Relaxed structures from a DFT study of a neutral Sn atom on Si's site in clean Si(001)-2×1, strained by +1.5% in its plane

They can include metastable forms and reference structures, such as a clean host or a free molecule. Learned potentials proposed many of the starting structures, and made any amorphous part.

A slab (H32Si223Sn), relaxed in r2SCAN+rVV10 with the first 64 atoms held:
256
Lattice="15.6054 0 0 0 15.6054 0 0 0 30" pbc="T T F"
H 1.144 1.951 6
H 2.758 1.951 6
H 5.045 1.951 6
H 6.659 1.951 6
H 8.946 1.951 6
H 10.56 1.951 6
H 12.848 1.951 6
H 14.462 1.951 6
H 1.144 5.852 6
H 2.758 5.852 6
H 5.045 5.852 6
H 6.659 5.852 6
H 8.946 5.852 6
H 10.56 5.852 6
H 12.848 5.852 6
H 14.462 5.852 6
H 1.144 9.753 6
H 2.758 9.753 6
H 5.045 9.753 6
H 6.659 9.753 6
H 8.946 9.753 6
H 10.56 9.753 6
H 12.848 9.753 6
H 14.462 9.753 6
H 1.144 13.655 6
H 2.758 13.655 6
H 5.045 13.655 6
H 6.659 13.655 6
H 8.946 13.655 6
H 10.56 13.655 6
H 12.848 13.655 6
H 14.462 13.655 6
Si 0 1.951 6.955
Si 3.901 1.951 6.955
Si 7.803 1.951 6.955
Si 11.704 1.951 6.955
Si 0 5.852 6.955
Si 3.901 5.852 6.955
Si 7.803 5.852 6.955
Si 11.704 5.852 6.955
Si 0 9.753 6.955
Si 3.901 9.753 6.955
Si 7.803 9.753 6.955
Si 11.704 9.753 6.955
Si 0 13.655 6.955
Si 3.901 13.655 6.955
Si 7.803 13.655 6.955
Si 11.704 13.655 6.955
Si 0 0 8.3
Si 3.901 0 8.3
Si 7.803 0 8.3
Si 11.704 0 8.3
Si 0 3.901 8.3
Si 3.901 3.901 8.3
Si 7.803 3.901 8.3
Si 11.704 3.901 8.3
Si 0 7.803 8.3
Si 3.901 7.803 8.3
Si 7.803 7.803 8.3
Si 11.704 7.803 8.3
Si 0 11.704 8.3
Si 3.901 11.704 8.3
Si 7.803 11.704 8.3
Si 11.704 11.704 8.3
Si 1.951 0 9.639
Si 5.852 0 9.646
Si 9.753 0 9.638
Si 13.654 0 9.646
Si 1.951 3.901 9.639
Si 5.852 3.901 9.646
Si 9.753 3.901 9.639
Si 13.654 3.901 9.646
Si 1.951 7.803 9.639
Si 5.852 7.802 9.646
Si 9.754 7.803 9.639
Si 13.655 7.803 9.646
Si 1.951 11.704 9.639
Si 5.852 11.704 9.646
Si 9.753 11.704 9.638
Si 13.654 11.704 9.646
Si 1.951 1.951 10.979
Si 5.853 1.951 10.992
Si 9.753 1.951 10.979
Si 13.654 1.951 10.993
Si 1.951 5.852 10.979
Si 5.852 5.852 10.993
Si 9.753 5.852 10.978
Si 13.654 5.852 10.993
Si 1.951 9.753 10.979
Si 5.853 9.753 10.992
Si 9.753 9.753 10.979
Si 13.654 9.753 10.993
Si 1.952 13.655 10.979
Si 5.852 13.655 10.993
Si 9.752 13.655 10.978
Si 13.653 13.655 10.992
Si 0.009 1.95 12.328
Si 3.894 1.952 12.329
Si 7.811 1.95 12.33
Si 11.695 1.952 12.329
Si 0.008 5.852 12.328
Si 3.894 5.852 12.329
Si 7.811 5.852 12.33
Si 11.694 5.852 12.329
Si 0.009 9.753 12.329
Si 3.894 9.754 12.329
Si 7.811 9.752 12.33
Si 11.695 9.754 12.329
Si 0.008 13.654 12.326
Si 3.895 13.654 12.33
Si 7.811 13.655 12.329
Si 11.693 13.655 12.329
Si 3.888 0.001 13.672
Si 7.811 0 13.674
Si 11.685 0 13.672
Si 0.016 3.901 13.671
Si 3.894 3.902 13.674
Si 7.819 3.901 13.673
Si 11.694 3.902 13.674
Si 0.008 7.802 13.673
Si 3.886 7.803 13.672
Si 7.811 7.802 13.675
Si 11.686 7.803 13.672
Si 0.016 11.705 13.669
Si 3.895 11.703 13.674
Si 7.819 11.703 13.673
Si 11.693 11.705 13.674
Si 0.009 15.603 13.67
Si 5.849 0.001 14.993
Si 9.747 0.001 15.046
Si 13.649 0 14.985
Si 1.955 3.901 15.042
Si 5.859 3.902 14.992
Si 9.756 3.902 15.046
Si 13.66 3.902 14.988
Si 1.947 7.802 15.042
Si 5.847 7.802 14.991
Si 9.748 7.802 15.046
Si 13.648 7.803 14.988
Si 1.955 11.705 15.04
Si 5.86 11.703 14.993
Si 9.755 11.703 15.046
Si 13.66 11.706 14.986
Si 1.947 15.602 15.039
Si 13.653 1.95 16.317
Si 5.855 1.952 16.326
Si 5.853 5.852 16.325
Si 13.653 5.853 16.32
Si 5.854 9.751 16.326
Si 13.652 9.756 16.317
Si 5.855 13.655 16.324
Si 13.657 13.657 16.317
Si 1.947 1.946 16.392
Si 9.751 1.952 16.403
Si 1.95 5.852 16.398
Si 9.753 5.852 16.403
Si 1.947 9.754 16.394
Si 9.751 9.752 16.403
Si 1.958 13.654 16.397
Si 9.753 13.655 16.4
Si 3.937 1.941 17.696
Si 15.562 1.948 17.698
Si 7.763 1.956 17.716
Si 11.746 1.952 17.702
Si 3.941 5.848 17.705
Si 7.761 5.854 17.711
Si 11.745 5.853 17.706
Si 15.563 5.854 17.701
Si 7.762 9.748 17.714
Si 3.937 9.756 17.698
Si 11.746 9.756 17.702
Si 15.561 9.754 17.698
Si 3.948 13.65 17.709
Si 7.763 13.657 17.71
Si 11.747 13.657 17.699
Si 15.571 13.657 17.696
Si 11.792 0.001 19.042
Si 3.922 3.887 19.039
Si 11.737 3.901 19.05
Si 15.514 3.899 19.037
Si 3.974 7.808 19.037
Si 11.787 7.807 19.046
Si 15.563 7.805 19.045
Si 7.721 11.703 19.049
Si 11.743 11.709 19.043
Si 15.529 11.707 19.035
Si 3.992 15.604 19.048
Si 15.58 15.604 19.043
Si 7.773 0.003 19.058
Si 7.72 3.91 19.062
Si 7.769 7.797 19.067
Si 3.94 11.698 19.055
Si 9.794 0.012 20.268
Si 1.905 3.893 20.257
Si 9.728 3.922 20.279
Si 1.973 7.805 20.257
Si 9.794 7.812 20.279
Si 1.919 11.701 20.263
Si 9.727 11.714 20.258
Si 1.99 15.604 20.262
Si 5.886 0.001 20.524
Si 5.801 3.882 20.505
Si 13.625 3.903 20.511
Si 5.862 7.811 20.51
Si 13.679 7.801 20.516
Si 5.829 11.693 20.523
Si 13.636 11.71 20.498
Si 13.692 15.602 20.501
Si 1.953 1.948 21.579
Si 9.765 1.965 21.581
Si 1.895 5.849 21.559
Si 9.803 5.871 21.595
Si 1.953 9.751 21.578
Si 9.77 9.772 21.581
Si 1.956 13.653 21.576
Si 9.76 13.663 21.579
Si 5.864 1.949 21.927
Si 13.667 1.944 21.888
Si 5.696 5.846 21.854
Si 13.643 5.848 21.917
Si 5.864 9.744 21.929
Si 13.668 9.766 21.887
Si 5.856 13.648 21.909
Si 13.664 13.654 21.896
Si 3.78 1.845 23.127
Si 11.607 1.85 23.101
Si 0.121 2.046 23.114
Si 7.957 1.993 23.135
Si 0.098 5.745 23.118
Si 3.688 5.956 23.101
Si 3.778 9.643 23.125
Si 11.614 9.674 23.109
Si 0.123 9.857 23.112
Si 7.958 9.874 23.13
Si 0.127 13.549 23.112
Si 7.927 13.52 23.124
Si 3.782 13.751 23.119
Si 11.597 13.76 23.111
Si 11.595 5.957 23.157
Sn 7.819 5.684 23.335
Si 2.869 3.888 23.846
Si 0.984 7.8 23.844
Si 2.901 11.699 23.846
Si 10.716 11.714 23.846
Si 8.828 15.545 23.819
Si 1.002 15.601 23.844
Si 10.735 3.875 23.884
Si 8.891 7.907 23.987
Si 11.049 0.001 24.524
Si 0.647 3.894 24.534
Si 3.205 7.798 24.539
Si 0.676 11.702 24.527
Si 3.226 15.599 24.533
Si 11.142 7.848 24.567
Si 8.49 11.707 24.557
Si 8.577 3.645 24.76

A slab (H32Si223Sn), relaxed in r2SCAN+rVV10 with the first 64 atoms held:
256
Lattice="15.6054 0 0 0 15.6054 0 0 0 30" pbc="T T F"
H 1.144 1.951 6
H 2.758 1.951 6
H 5.045 1.951 6
H 6.659 1.951 6
H 8.946 1.951 6
H 10.56 1.951 6
H 12.848 1.951 6
H 14.462 1.951 6
H 1.144 5.852 6
H 2.758 5.852 6
H 5.045 5.852 6
H 6.659 5.852 6
H 8.946 5.852 6
H 10.56 5.852 6
H 12.848 5.852 6
H 14.462 5.852 6
H 1.144 9.753 6
H 2.758 9.753 6
H 5.045 9.753 6
H 6.659 9.753 6
H 8.946 9.753 6
H 10.56 9.753 6
H 12.848 9.753 6
H 14.462 9.753 6
H 1.144 13.655 6
H 2.758 13.655 6
H 5.045 13.655 6
H 6.659 13.655 6
H 8.946 13.655 6
H 10.56 13.655 6
H 12.848 13.655 6
H 14.462 13.655 6
Si 0 1.951 6.955
Si 3.901 1.951 6.955
Si 7.803 1.951 6.955
Si 11.704 1.951 6.955
Si 0 5.852 6.955
Si 3.901 5.852 6.955
Si 7.803 5.852 6.955
Si 11.704 5.852 6.955
Si 0 9.753 6.955
Si 3.901 9.753 6.955
Si 7.803 9.753 6.955
Si 11.704 9.753 6.955
Si 0 13.655 6.955
Si 3.901 13.655 6.955
Si 7.803 13.655 6.955
Si 11.704 13.655 6.955
Si 0 0 8.3
Si 3.901 0 8.3
Si 7.803 0 8.3
Si 11.704 0 8.3
Si 0 3.901 8.3
Si 3.901 3.901 8.3
Si 7.803 3.901 8.3
Si 11.704 3.901 8.3
Si 0 7.803 8.3
Si 3.901 7.803 8.3
Si 7.803 7.803 8.3
Si 11.704 7.803 8.3
Si 0 11.704 8.3
Si 3.901 11.704 8.3
Si 7.803 11.704 8.3
Si 11.704 11.704 8.3
Si 1.951 0 9.639
Si 5.852 0 9.646
Si 9.753 0 9.638
Si 13.654 0 9.646
Si 1.951 3.901 9.639
Si 5.852 3.901 9.646
Si 9.753 3.901 9.639
Si 13.654 3.901 9.647
Si 1.951 7.802 9.639
Si 5.852 7.802 9.646
Si 9.754 7.802 9.638
Si 13.655 7.802 9.646
Si 1.951 11.704 9.639
Si 5.852 11.704 9.646
Si 9.753 11.704 9.639
Si 13.654 11.704 9.646
Si 1.951 1.951 10.979
Si 5.853 1.951 10.992
Si 9.753 1.951 10.979
Si 13.655 1.951 10.994
Si 1.951 5.852 10.979
Si 5.853 5.852 10.992
Si 9.753 5.852 10.979
Si 13.654 5.852 10.993
Si 1.951 9.753 10.979
Si 5.853 9.753 10.992
Si 9.753 9.753 10.978
Si 13.654 9.753 10.993
Si 1.951 13.655 10.979
Si 5.852 13.655 10.992
Si 9.752 13.655 10.978
Si 13.653 13.655 10.992
Si 0.009 1.951 12.33
Si 3.895 1.952 12.329
Si 7.811 1.951 12.33
Si 11.695 1.952 12.33
Si 0.009 5.852 12.329
Si 3.894 5.852 12.329
Si 7.811 5.852 12.329
Si 11.695 5.852 12.33
Si 0.009 9.753 12.328
Si 3.894 9.752 12.329
Si 7.811 9.752 12.329
Si 11.695 9.753 12.329
Si 0.007 13.654 12.326
Si 3.895 13.655 12.33
Si 7.811 13.655 12.329
Si 11.693 13.655 12.329
Si 3.89 0.002 13.673
Si 7.812 0 13.674
Si 11.686 0 13.672
Si 0.016 3.902 13.673
Si 3.895 3.902 13.675
Si 7.82 3.902 13.673
Si 11.694 3.902 13.675
Si 0.009 7.803 13.673
Si 3.888 7.802 13.673
Si 7.812 7.802 13.675
Si 11.687 7.803 13.673
Si 0.013 11.705 13.669
Si 3.893 11.703 13.672
Si 7.818 11.703 13.671
Si 11.692 11.704 13.673
Si 0.009 15.603 13.671
Si 5.851 0.002 14.994
Si 9.748 0.001 15.046
Si 13.65 -0.001 14.985
Si 1.956 3.902 15.042
Si 5.86 3.902 14.992
Si 9.757 3.903 15.047
Si 13.659 3.903 14.991
Si 1.949 7.802 15.042
Si 5.849 7.801 14.994
Si 9.748 7.802 15.046
Si 13.649 7.803 14.988
Si 1.952 11.705 15.038
Si 5.857 11.702 14.988
Si 9.754 11.703 15.045
Si 13.656 11.704 14.987
Si 1.949 15.603 15.039
Si 13.655 1.948 16.317
Si 5.859 1.954 16.328
Si 5.858 5.85 16.329
Si 13.654 5.855 16.323
Si 5.851 9.754 16.323
Si 13.647 9.754 16.32
Si 5.853 13.651 16.321
Si 13.655 13.655 16.318
Si 1.949 1.948 16.392
Si 9.754 1.952 16.403
Si 1.952 5.853 16.399
Si 9.755 5.853 16.404
Si 1.945 9.756 16.392
Si 9.748 9.753 16.403
Si 1.956 13.653 16.395
Si 9.751 13.654 16.399
Si 3.94 1.944 17.696
Si 15.565 1.949 17.697
Si 7.768 1.957 17.718
Si 11.748 1.953 17.703
Si 3.945 5.851 17.706
Si 7.767 5.854 17.717
Si 11.746 5.854 17.709
Si 15.566 5.854 17.701
Si 3.935 9.764 17.695
Si 7.758 9.751 17.711
Si 11.739 9.751 17.707
Si 15.559 9.752 17.697
Si 3.947 13.648 17.706
Si 7.759 13.652 17.705
Si 11.744 13.655 17.699
Si 15.57 13.657 17.694
Si 11.787 0 19.041
Si 15.576 -0.001 19.041
Si 3.926 3.89 19.04
Si 11.747 3.902 19.048
Si 15.518 3.899 19.037
Si 3.967 7.816 19.031
Si 15.555 7.805 19.046
Si 11.74 11.707 19.045
Si 15.532 11.706 19.031
Si 3.986 15.601 19.042
Si 7.77 15.601 19.05
Si 7.741 3.908 19.071
Si 7.766 7.804 19.064
Si 11.771 7.804 19.057
Si 3.943 11.701 19.06
Si 7.722 11.702 19.052
Si 1.909 3.892 20.259
Si 9.752 3.915 20.296
Si 1.968 7.805 20.253
Si 9.776 7.806 20.298
Si 1.92 11.701 20.264
Si 9.725 11.706 20.266
Si 1.987 15.601 20.26
Si 9.784 15.599 20.264
Si 13.689 0 20.501
Si 5.815 3.888 20.5
Si 13.634 3.904 20.514
Si 5.855 7.827 20.498
Si 13.671 7.796 20.521
Si 5.834 11.699 20.532
Si 13.639 11.709 20.49
Si 5.882 15.597 20.511
Si 1.955 1.944 21.578
Si 9.84 1.944 21.577
Si 1.892 5.851 21.557
Si 9.834 5.86 21.616
Si 1.956 9.749 21.576
Si 9.776 9.769 21.596
Si 1.957 13.653 21.577
Si 9.768 13.653 21.583
Si 5.673 5.862 21.83
Si 5.843 1.944 21.903
Si 13.661 1.945 21.892
Si 13.63 5.848 21.924
Si 5.869 9.749 21.939
Si 13.673 9.768 21.881
Si 5.861 13.656 21.92
Si 13.671 13.651 21.883
Si 3.775 1.84 23.131
Si 7.948 1.883 23.08
Si 11.615 1.92 23.128
Si 0.118 2.046 23.107
Si 0.092 5.747 23.111
Si 3.681 5.964 23.099
Si 3.777 9.646 23.126
Si 11.63 9.679 23.119
Si 0.124 9.856 23.108
Si 7.94 13.537 23.135
Si 0.125 13.551 23.11
Si 11.614 13.748 23.105
Si 3.78 13.755 23.123
Si 11.586 5.861 23.18
Si 7.962 9.92 23.154
Sn 7.774 5.863 23.33
Si 0.992 -0.002 23.848
Si 2.871 3.891 23.839
Si 0.98 7.799 23.844
Si 2.895 11.701 23.846
Si 8.935 15.518 23.819
Si 9.043 3.746 23.95
Si 10.729 11.714 23.852
Si 8.989 8 23.974
Si 11.139 0.009 24.505
Si 0.652 3.896 24.519
Si 11.252 3.859 24.476
Si 3.204 7.802 24.543
Si 11.209 7.82 24.54
Si 0.669 11.702 24.525
Si 3.217 15.597 24.54
Si 8.502 11.74 24.576
